Computed values

RbNaBeCl₄ (P2₁/m, no. 11) was studied in r²SCAN+rVV10, where its magnitude of the Na quadrupole coupling constant equals 1.11 MHz, its Na NQR frequency ν_NQR (highest line) equals 0.602 MHz, its electric field gradient V_zz at Be equals -0.052 ×10²¹ V/m², its asymmetry parameter η of the Be EFG tensor equals 0.27, its magnitude of the Be quadrupole coupling constant equals 0.066 MHz and its Be NQR frequency ν_NQR (highest line) equals 0.034 MHz.
Within DFT-HSE06, Tl₄PaS₄ (C2/m, no. 12) is found to have a computed band gap E_g of 1.55 eV.
Within r²SCAN+rVV10, La₃P (Pnma, no. 62) is found to have an imaginary part of the interband dielectric function at 0.5 eV of 96, an imaginary part of the interband dielectric function at 0.75 eV of 56, an imaginary part of the interband dielectric function at 1 eV of 53, an imaginary part of the interband dielectric function at 1.25 eV of 34, an imaginary part of the interband dielectric function at 1.5 eV of 28 and an imaginary part of the interband dielectric function at 2 eV of 17.
Within DFT-r2SCAN, Sc₂Fe₃Al₉ (C2/c, no. 15) is found to have a mean Bader effective charge Q_B of Sc of 1.45 e, a mean Bader effective charge Q_B of Fe of -3.43 e and a mean Bader effective charge Q_B of Al of 0.82 e.
Sc₅MgIn₂ (Amm2, no. 38) was studied in DFT-r2SCAN, where its 3d orbital population per Sc atom (occupied states) equals 1.9, its DOS-weighted average of E − E_F over occupied Sc 3d states equals -1.15 eV, its 5s orbital population per In atom (occupied states) equals 1.3, its DOS-weighted average of E − E_F over occupied In 5s states equals -5.89 eV, its 5p orbital population per In atom (occupied states) equals 3.0 and its DOS-weighted average of E − E_F over occupied In 5p states equals -1.99 eV.
Within DFT-r2SCAN, La₂ReOs₂B₅ (C2, no. 5) is found to have a B–B nearest-neighbor distance of 1.68 Å, a nearest-neighbour bond length d(Os–B) of 1.98 Å, a nearest-neighbour bond length d(Re–B) of 2.20 Å and a nearest-neighbour bond length d(La–B) of 2.73 Å.
Sr₂MnN₃ (P1̄, no. 2) was studied in DFT-r2SCAN, where its volume per atom equals 15.4 Å^3/atom.
Within DFT-r2SCAN, Zr₄ZnC₂S (P6̄m2, no. 187) is found to have an interband ε_2 averaged over 800–2500 nm of 28.
Within DFT-r2SCAN, TlCeF₆ (Fm3̄m, no. 225) is found to have a spontaneous magnetization of 0.064 T.
Within DFT-r2SCAN, YScAgGa (F4̄3m, no. 216) is found to have a ΔE_f of -0.49 eV/atom.
Within DFT-r2SCAN, Ti₃VS₆ (P3̄1c, no. 163) is found to have a bulk modulus B of 76 GPa.
Within DFT-r2SCAN, Zr₂AuZn₂ (P4/mbm, no. 127) is found to have an average Bader volume per Zr atom of 15.6 Å^3, an average Bader volume per Au atom of 25.8 Å^3 and an average Bader volume per Zn atom of 16.6 Å^3.
Within DFT-r2SCAN, AgIrF₆ (C2/m, no. 12) is found to have a mean Bader effective charge Q_B of Ag of 0.99 e, a mean Bader effective charge Q_B of Ir of 2.46 e and a mean Bader effective charge Q_B of F of -0.57 e.
Within DFT-r2SCAN, La2YPt4Ga3 (P-4m2) is found to have a CIELAB lightness L* of 75, an a* coordinate in CIELAB color space of 1, a CIE b* of 5 and a colour coordinate C* (CIELAB) of 5.
Within DFT-r2SCAN, VCo₂Pt₆ (C2/m, no. 12) is found to have a spontaneous magnetization of 0.31 T and a P(E_F) of -44 %.
CsKWS4 (P21/m) was studied in r²SCAN+rVV10, where its occupied S 3p band center relative to the valence band maximum equals -1.82 eV.